Simulation summary

## Mg2HfTiO6 (Pmm2)
MACE-MPA-0 (machine-learned potential) results
lowest zone-center optical phonon frequency (negative if imaginary): 40.90 1/cm

## NiCu2 (Fm-3m)
RPBE results
lowest zone-center optical phonon frequency (negative if imaginary): 165.6 1/cm

## Pd5AlI2, sheet
MACE-MPA-0 (machine-learned potential) results
lowest zone-center optical phonon frequency (negative if imaginary): 56.34 1/cm

## L11 CuNi, at 1.5 GPa
EAM (force field) results
lowest zone-center optical phonon frequency (negative if imaginary): 122.4 1/cm

## cubic TiSrO₃ (Pm3̄m)
PET-MAD-S 1.6 (machine-learned potential) results
lowest zone-center optical phonon frequency (negative if imaginary): -65.71 1/cm

## TiSiO₄ (Cmmm), on the lattice of SnSiO4
LDA results
lowest zone-center optical phonon frequency (negative if imaginary): -110.2 1/cm

## wurtzite ZnS (P63mc), +2.4% shear strain between [11-20] and [1-100]
Stillinger-Weber (force field) results
lowest zone-center optical phonon frequency (negative if imaginary): 84.67 1/cm

## chromium tungsten molybdenum nitride Cr₂WMoN₄ (Cm)
PET-OMat-S (machine-learned potential) results
lowest zone-center optical phonon frequency (negative if imaginary): 126.9 1/cm